Simulation summary

Task: estimate the r2SCAN+rVV10 result for Bi<sub>2</sub>SnTe<sub>4</sub> (R-3m).
Answer: formation energy -0.28 eV per atom
Experimentally, it has a formation enthalpy of -170.5 kJ/mol, or -0.2524 eV/atom (298 K, EMF).

Q: What does r2SCANh give for CaMg<sub>3</sub>Se<sub>16</sub>Zn<sub>12</sub> (I-4m2)?
A: The formation energy is -1.06 eV per atom.

Q: What does hybrid DFT (HSE06) give for F<sub>4</sub>La<sub>2</sub>S (R-3m)?
A: The formation energy is -3.91 eV per atom.

Task: estimate the r2SCAN+rVV10 result for Ba3Zn3(TeO6)(PO4)2 (P321).
Answer: formation energy -2.48 eV per atom

Task: estimate the r2SCAN+D4 result for MoTa<sub>2</sub>Te<sub>6</sub> (C2/m).
Answer: formation energy -0.37 eV per atom

Task: estimate the r2SCAN+rVV10 result for BiLiS<sub>2</sub> (R-3m).
Answer: formation energy -0.87 eV per atom

Q: What does r2SCAN+U give for CuO<sub>56</sub>P<sub>16</sub>W<sub>7</sub> (P-1)?
A: The formation energy is -2.29 eV per atom.

Task: estimate the DFT (r2SCAN) result for X2-Sc2SiO5 (C2/c).
Answer: formation energy -3.56 eV per atom

Q: What does HSE06+D3 give for AsGeSe (Pnna)?
A: The formation energy is -0.18 eV per atom.

Task: estimate the DFT (r2SCAN) result for N<sub>2</sub>PbSc<sub>3</sub> (P6<sub>3</sub>/mmc).
Answer: formation energy -1.63 eV per atom

Q: What does r2SCAN+rVV10 give for C<sub>14</sub>I<sub>3</sub>InO<sub>14</sub>Re<sub>4</sub> (P-1)?
A: The formation energy is -0.69 eV per atom.

Task: estimate the DFT (r2SCAN) result for K2SbF5 (Cmcm).
Answer: formation energy -2.83 eV per atom